Calculated properties

DD-PBE0 on HSE06 geometries run on B1 MgO, Ag_Mg center, charge +1, spin 1, about Oh symmetry, nucleus: Mg with 6 O at 2.08 to 2.13 Å, 3.01 Å from the atom with the most spin, mean of 12 alike (remark: the isotropic part lacks core polarization) finished: A_iso(²⁵Mg) = 0.53 MHz, ²⁵Mg axial hyperfine parameter b (A∥ = a + 2b) = -0.09 MHz
DD-PBE0 on HSE06 geometries run on α-Al2O3, Mg_Al-Mg_Al complex, charge -1, spin 1/2, about C1 symmetry, nucleus: Mg with 6 O at 1.91 to 2.29 Å, part of the defect, 2.29 Å from the atom with the most spin (remark: the isotropic part lacks core polarization) finished: A_iso(²⁵Mg) = 2.31 MHz, ²⁵Mg axial hyperfine parameter b (A∥ = a + 2b) = -0.49 MHz
PBEsol on HSE06 geometries run on c-BN, H_i-Mg_B complex, charge -1, spin 1/2, about C3v symmetry, nucleus: Mg with 1 H at 1.67 Å and 4 N at 1.80 to 1.85 Å, part of the defect, 1.67 Å from the atom with the most spin (remark: this charge is never the stable one; the isotropic part lacks core polarization) finished: A_iso(²⁵Mg) = 0.16 MHz, ²⁵Mg axial hyperfine parameter b (A∥ = a + 2b) = -1.34 MHz
PBEsol on HSE06 geometries run on zinc blende AsGa (F-43m, No. 216), H_i-Mg_Ga complex, charge -1, spin 1/2, about Cs symmetry, nucleus: Mg with 1 H at 2.08 Å and 4 As at 2.53 to 2.58 Å, part of the defect, 2.08 Å from the atom with the most spin (remark: this charge is never the stable one; not fully relaxed; the isotropic part lacks core polarization) finished: A_iso(²⁵Mg) = -2.14 MHz, ²⁵Mg axial hyperfine parameter b (A∥ = a + 2b) = -0.19 MHz
hybrid DFT (HSE06) run on alpha-quartz GeO2 (P3121), Mg on Ge's site, charge +2, spin 2, about C1 symmetry, nucleus: Mg with 5 O at 2.00 to 2.24 Å, part of the defect, 3.42 Å from the atom with the most spin (remark: a lower, rearranged state exists; the ground state is unsure; the isotropic part lacks core polarization) finished: A_iso(²⁵Mg) = 2.25 MHz, ²⁵Mg axial hyperfine parameter b (A∥ = a + 2b) = 0.05 MHz
hybrid DFT (HSE06) run on wurtzite AlN (P63mc), B on Al's site next to Mg on Al's site, charge +1, spin 1, about Cs symmetry, nucleus: Mg with 4 N at 1.99 to 2.35 Å, part of the defect, 2.88 Å from the atom with the most spin (remark: the isotropic part lacks core polarization) finished: A_iso(²⁵Mg) = 4.36 MHz, ²⁵Mg axial hyperfine parameter b (A∥ = a + 2b) = -0.76 MHz
r2SCAN on HSE06 geometries run on α-quartz SiO2 (P3221), Mg on Si's site next to interstitial K, charge 0, spin 1/2, about C1 symmetry, nucleus: Mg with 4 O at 1.82 to 2.03 Å, part of the defect, 1.88 Å from the atom with the most spin (remark: HSE06, which gave the structure, may spread the hole too far; the isotropic part lacks core polarization) finished: A_iso(²⁵Mg) = 3.69 MHz, ²⁵Mg axial hyperfine parameter b (A∥ = a + 2b) = -0.22 MHz
DD-PBE0 on HSE06 geometries run on C (Fd-3m, No. 227), H_i-Mg_C complex, charge 0, spin 1/2, about Cs symmetry, nucleus: Mg with 1 H at 1.56 Å and 10 C at 1.80 to 2.49 Å, part of the defect, 1.8 Å from the atom with the most spin (remark: the isotropic part lacks core polarization) finished: A_iso(²⁵Mg) = 13.3 MHz, ²⁵Mg axial hyperfine parameter b (A∥ = a + 2b) = -7.29 MHz
hybrid DFT (HSE06) run on wurtzite GaN (P63mc, No. 186), Mg_Ga-Al_Ga complex, charge 0, spin 1/2, about C1 symmetry, nucleus: Mg with 4 N at 2.04 to 2.05 Å, part of the defect, 2.05 Å from the atom with the most spin (remark: may not be the lowest state of this charge; not fully relaxed; the cell is far too small for this state; the isotropic part lacks core polarization) finished: A_iso(²⁵Mg) = 2.02 MHz, ²⁵Mg axial hyperfine parameter b (A∥ = a + 2b) = -0.17 MHz
hybrid DFT (HSE06) run on monoclinic HfO2 (P21/c), Mg on Hf's site next to Si on Hf's site, charge -1, spin 1/2, about C1 symmetry, nucleus: Mg with 6 O at 2.06 to 2.30 Å, part of the defect, 3.1 Å from the atom with the most spin (remark: this charge is never the stable one; the isotropic part lacks core polarization) finished: A_iso(²⁵Mg) = 0.08 MHz, ²⁵Mg axial hyperfine parameter b (A∥ = a + 2b) = -0.12 MHz
hybrid DFT (HSE06) run on monoclinic O2Zr, Mg_Zr-F_O complex, charge 0, spin 1/2, on the O site with 3 Zr at a mean 2.09 Å, about C1 symmetry, nucleus: Mg with 1 F at 2.06 Å and 6 O at 2.14 to 2.45 Å, part of the defect, 2.18 Å from the atom with the most spin (remark: this charge is never the stable one; the isotropic part lacks core polarization) finished: A_iso(²⁵Mg) = 2.13 MHz, ²⁵Mg axial hyperfine parameter b (A∥ = a + 2b) = -0.27 MHz
hybrid DFT (HSE06) run on wurtzite ZnO (P63mc), Ag on Zn's site next to Mg on Zn's site, charge +1, spin 1, about C1 symmetry, nucleus: Mg with 4 O at 1.93 to 1.96 Å, part of the defect, 3.35 Å from the atom with the most spin (remark: the isotropic part lacks core polarization) finished: A_iso(²⁵Mg) = 0.40 MHz, ²⁵Mg axial hyperfine parameter b (A∥ = a + 2b) = -0.09 MHz
r2SCAN on HSE06 geometries run on HfZrO4 (Pc), Mg on Hf's site next to Ti on Hf's site, polar orthorhombic phase, Hf and Zr in alternate (001) planes, charge -1, spin 1/2, about C1 symmetry, nucleus: Mg with 6 O at 2.08 to 2.34 Å, part of the defect, 2.1 Å from the atom with the most spin (remark: this charge is never the stable one; the isotropic part lacks core polarization) finished: A_iso(²⁵Mg) = 2.79 MHz, ²⁵Mg axial hyperfine parameter b (A∥ = a + 2b) = -0.19 MHz